Calculated properties

HSEsol predicts that Ti₃Ta₂C₄ (#12) has an average DOS within approximately ±0.4 eV of the Fermi level of 0.258 states/eV per atom.

r²SCAN gives W₆IrCo (#200) an average DOS within approximately ±0.4 eV of the Fermi level of 0.889 states/eV per atom, a DOS spin polarization near E_F of -5.22 % and a largest on-site spin moment of 1.737 μ_B.

GGA-PBEsol gives a neutral Ta vacancy defect (VTa) in HfTaB₄ (#191) (supercell size: 54 atoms) an average DOS within approximately ±0.4 eV of the Fermi level of 0.172 states/eV per atom.

GGA-PBEsol predicts that a neutral interstitial H atom (Hᵢ) in WMo₂AlN₄ (#156) (supercell size: 32 atoms) has an average DOS within approximately ±0.4 eV of the Fermi level of 0.497 states/eV per atom.

GGA-PBEsol gives Co₂NiPd₂Si₁₀ (#71) an average DOS within approximately ±0.4 eV of the Fermi level of 0.214 states/eV per atom and an enthalpy of mixing ΔH_mix from the Immm end members Co₂Ni₃Si₁₀ and Co₂Pd₃Si₁₀ of 6.276 meV/atom.

r2SCAN+D3(BJ) gives I substituting for Te (site 1 of 3) in Hf2TiSe3Te3 (P3m1) (1 in 12) an average DOS within approximately ±0.4 eV of the Fermi level of 0.310 states/eV per atom.

WC predicts that the (11-20) surface of NiAs-type AlP (P63/mmc) (10.7 Å film) has an average DOS within approximately ±0.4 eV of the Fermi level of 0.214 states/eV per atom.

r2SCAN+D3(BJ)+SOC gives a neutral Ir antisite on the Y site (IrY) in YIrSi (#62) (supercell size: 24 atoms) an average DOS within approximately ±0.4 eV of the Fermi level of 0.332 states/eV per atom.

r²SCAN predicts that a Sn-on-Sb substitution (SnSb) in Y₄SbAsSe₂ (#10) (1 out of 4) has an average DOS within approximately ±0.4 eV of the Fermi level of 0.330 states/eV per atom.

r²SCAN predicts that Ca₁₁LaAg₈Ga₄ (#139) has an average DOS within approximately ±0.4 eV of the Fermi level of 0.630 states/eV per atom.

HSE predicts that a neutral Zr vacancy (next to 2 Ge and 2 P) in Zr4GeP2 (P21/m) (28-atom cell) has an average DOS within approximately ±0.4 eV of the Fermi level of 0.421 states/eV per atom.

r2SCAN+SOC gives a Ta-on-Nb substitution (TaNb) in NbMo₇ (#166) (1 out of 4) an average DOS within approximately ±0.4 eV of the Fermi level of 0.507 states/eV per atom.

vdW-DF-C09 gives a neutral Se vacancy defect (VSe) (6-fold site) in CaY₆Se₈ (#225) (supercell size: 60 atoms) (remark: doubtful) an average DOS within approximately ±0.4 eV of the Fermi level of 0.361 states/eV per atom.

GGA-PBEsol predicts that a neutral Al antisite on the Cr site (AlCr) in CrPt₂Al (#123) (supercell size: 32 atoms) has an average DOS within approximately ±0.4 eV of the Fermi level of 0.531 states/eV per atom, a DOS spin polarization near E_F of 38.40 %, a net spin magnetic moment per cell of 25.13 μ_B and a largest on-site spin moment of 3.159 μ_B.

r²SCAN gives a neutral Cu antisite on the Pd site (CuPd) in Sc₄PdCu₂Ga (#166) (supercell size: 32 atoms) an average DOS within approximately ±0.4 eV of the Fermi level of 0.668 states/eV per atom.

HISS gives a Si-on-C substitution (SiC) in Zr₂AuC (#194) (1 out of 8) an average DOS within approximately ±0.4 eV of the Fermi level of 0.535 states/eV per atom.

r²SCAN gives a La-on-Ba substitution (LaBa) in BaGa₄ (#139) (1 out of 5) an average DOS within approximately ±0.4 eV of the Fermi level of 0.242 states/eV per atom.

r²SCAN predicts that an Y-on-W substitution (YW) in D019 WCo₃ (1 out of 6) has an average DOS within approximately ±0.4 eV of the Fermi level of 0.643 states/eV per atom, a DOS spin polarization near E_F of -25.29 %, a net spin magnetic moment per cell of 8.521 μ_B and a largest on-site spin moment of 0.690 μ_B.

rev-vdW-DF2 predicts that a neutral interstitial H atom (Hᵢ) in MgHf₁₂Al₃ (#123) (supercell size: 32 atoms) has an average DOS within approximately ±0.4 eV of the Fermi level of 0.781 states/eV per atom.

HSE gives Ba₂MgZn₃Si₄ (#115) an average DOS within approximately ±0.4 eV of the Fermi level of 0.192 states/eV per atom.

HSE gives a neutral Ar interstitial in Sc3S2 (R-3m) (35-atom cell) an average DOS within approximately ±0.4 eV of the Fermi level of 0.442 states/eV per atom.

AM05 predicts that Lu substituting for Ti (site 2 of 2) in D024 TiPt3 (P63/mmc) (1 in 8) has an average DOS within approximately ±0.4 eV of the Fermi level of 0.487 states/eV per atom.

GGA-PBEsol predicts that a neutral Co vacancy defect (VCo) in ZrCoZn₄ (#51) (supercell size: 24 atoms) has an average DOS within approximately ±0.4 eV of the Fermi level of 0.549 states/eV per atom.

GGA-PBEsol gives an As-on-Si substitution (AsSi) (site 1 of 3) in Ti₄Si₃Ge (#10) (x_As = 8.33%) (remark: doubtful: it relaxed to a cell whose proportions differ from the given one's by over 8%) an average DOS within approximately ±0.4 eV of the Fermi level of 0.589 states/eV per atom.